Compound & Symmetry & Case & Functional & Remark & Result \\
\hline
diamond cubic silicon & No. 227 & substitutional B dopant paired with a substitutional Ga dopant (B$_{Si}$–Ga$_{Si}$), in its lowest form at each charge & DFT-HSE06 & the pair may not be bound & relaxation volume at charge -2, Fermi level at the top of the valence band -14.3 Å3; relaxation volume of the defect with charge -2, electron chemical potential at the CBM -8.6 Å3; change in formation energy per unit tensile biaxial strain in the (001) plane for charge state -2 with the Fermi level at the valence band maximum 110 meV/%; strain derivative of the defect formation energy for uniaxial stress along [110] (tensile strain positive), charge state -2, E$_F$ at the VBM, minimum over defect orientations 48 meV/%; upper limit over orientations of the formation energy vs. tensile strain slope, uniaxial stress along [110], charge -2, Fermi energy at the valence band edge 54 meV/% \\
4H-SiC & P63mc & N on C's site next to P on Si's site, in its lowest form at each charge & DFT-r2SCAN & the pair may not be bound; not checked against measurements & relaxation volume at charge +2, Fermi level at the top of the valence band -4.5 Å3; relaxation volume of the defect with charge +2, electron chemical potential at the CBM -3.8 Å3; change in formation energy per unit tensile biaxial strain in the (001) plane for charge state +2 with the Fermi level at the valence band maximum 42 meV/%; strain derivative of the defect formation energy for uniaxial stress along [100] (tensile strain positive), charge state +2, E$_F$ at the VBM, minimum over defect orientations 16 meV/%; upper limit over orientations of the formation energy vs. tensile strain slope, uniaxial stress along [100], charge +2, Fermi energy at the valence band edge 17 meV/% \\
diamond-cubic Ge & Fd-3m & N on Ge's site next to interstitial H, in its lowest form at each charge & DFT-r2SCAN & - & relaxation volume at charge -1, Fermi level at the top of the valence band -4.8 Å3; relaxation volume of the defect with charge -1, electron chemical potential at the CBM -12.3 Å3 \\
monoclinic ordered Hf$_{0.5}$Zr$_{0.5}$O$_2$ & No. 7 & interstitial H paired with interstitial O (H$_{i}$–O$_{i}$), an ordered alloy, in its lowest form at each charge & DFT-HSE06 & not checked against measurements & relaxation volume at charge -3, Fermi level at the top of the valence band 11.1 Å3; relaxation volume of the defect with charge -3, electron chemical potential at the CBM 5.8 Å3; change in formation energy per unit tensile biaxial strain in the (001) plane for charge state -3 with the Fermi level at the valence band maximum -84 meV/%; formation energy change per unit tensile strain under [100] uniaxial stress, q = -3, E$_F$ at the valence band maximum 66 meV/% \\
α-quartz SiO2 & P3221 & Y on Si's site, in its lowest form at each charge & DD-r²SCAN & not checked against measurements & relaxation volume in charge state 0 21.5 Å3 \\
cubic Mo$_3$Si (trimolybdenum silicide) & No. 223 & W atom occupying a Si lattice site (W$_{Si}$) & DFT-r2SCAN & - & relaxation volume in a 216-site supercell 6.8 Å3; shortest defect–Mo distance 2.77 Å; Bader charge on the W point-defect atom -0.19 e \\
wurtzite GaN & P63mc & P on N's site next to a vacancy of N, in its lowest form at each charge & DFT-HSE06 & not checked against measurements & relaxation volume at charge -1, Fermi level at the top of the valence band 12.7 Å3; relaxation volume of the defect with charge -1, electron chemical potential at the CBM 6.6 Å3; change in formation energy per unit tensile biaxial strain in the (001) plane for charge state -1 with the Fermi level at the valence band maximum -159 meV/%; strain derivative of the defect formation energy for uniaxial stress along [100] (tensile strain positive), charge state -1, E$_F$ at the VBM, minimum over defect orientations -104 meV/%; upper limit over orientations of the formation energy vs. tensile strain slope, uniaxial stress along [100], charge -1, Fermi energy at the valence band edge 45 meV/% \\
L12 scandium trialuminide & No. 221 & Re atom occupying an Al lattice site (Re$_{Al}$) & DFT-r2SCAN & not checked against measurements & Ω$_{rel}$ -1.1 Å3; lower bound over defect orientations of the formation energy change per unit tensile biaxial strain in the (001) plane -4 meV/%; largest (most positive or least negative) strain derivative of the formation energy among defect orientations, (001) biaxial tension 38 meV/%; minimum ∂E$_{form}$/∂ε over orientations, uniaxial tension along [100] with lateral relaxation -19 meV/%; highest slope of formation energy vs. tensile strain among defect orientations, uniaxial stress along [100] 16 meV/% \\
β-Ga2O3 & C2/m & Cu on Ga's site, in its lowest form at each charge & DFT-HSE06 & not checked against measurements & relaxation volume at charge +1, Fermi level at the top of the valence band 0.9 Å3; relaxation volume of the defect with charge +1, electron chemical potential at the CBM 8.3 Å3 \\
monoclinic InGaZnO$_4$ (IGZO) & No. 10 & Si atom occupying a Ga lattice site paired with interstitial O (Si$_{Ga}$–O$_{i}$), with its cations ordered, in its lowest form at each charge & HSEsol & the pair may not be bound; not checked against measurements & relaxation volume at charge +2, Fermi level at the top of the valence band 10.0 Å3; relaxation volume of the defect with charge +2, electron chemical potential at the CBM 17.3 Å3 \\
hcp ruthenium & No. 194 & Pd-vacancy complex (Pd$_{Ru}$–V$_{Ru}$), in the lowest form on its migration path & DFT-r2SCAN & a rival form or path lies close; the same calculation in PBEsol missed its lab check & Ω$_{rel}$ -2.9 Å3 \\
BN & F-43m & Ni on B's site, in its lowest form at each charge & DFT-HSE06 & not checked against measurements & relaxation volume in charge state 0 8.5 Å3; slope of the defect formation energy versus biaxial strain in the (001) plane (tensile positive) for charge state 0 -336 meV/%; strain derivative of the defect formation energy under uniaxial tension along [110], charge state 0 -169 meV/% \\
bixbyite indium(III) oxide & - & interstitial S (S$_{i}$), in the lowest form on its migration path & DFT-r2SCAN & a rival form or path lies close; not checked against measurements & relaxation volume at charge +2, Fermi level at the top of the valence band 20.4 Å3; relaxation volume of the defect with charge +2, electron chemical potential at the CBM 31.2 Å3 \\
polar orthorhombic hafnia & No. 29 & interstitial vanadium, in the lowest form on its migration path & DFT-PBEsol & depends on the cell's size; not checked against measurements & relaxation volume at charge +2, Fermi level at the top of the valence band 16.2 Å3; relaxation volume of the defect with charge +2, electron chemical potential at the CBM 19.9 Å3 \\
wurtzite aluminum nitride & No. 186 & P atom occupying a N lattice site (P$_{N}$), in its lowest form at each charge & DD-r²SCAN & not checked against measurements & relaxation volume at charge +1, Fermi level at the top of the valence band 14.2 Å3; relaxation volume of the defect with charge +1, electron chemical potential at the CBM 21.2 Å3; change in formation energy per unit tensile biaxial strain in the (001) plane for charge state +1 with the Fermi level at the valence band maximum -290 meV/%; formation energy change per unit tensile strain under [100] uniaxial stress, q = +1, E$_F$ at the valence band maximum -103 meV/% \\
tetragonal WSi$_2$ (tungsten disilicide) & No. 139 & Co atom occupying a Si lattice site (Co$_{Si}$) & DFT-r2SCAN & - & relaxation volume in a 225-site supercell 1.4 Å3; shortest defect–Si distance 2.48 Å; Bader charge on the Co point-defect atom 0.02 e; μ_Co of the defect atom (local, > 0 if aligned with the cell moment) 1.85 Bohr magnetons \\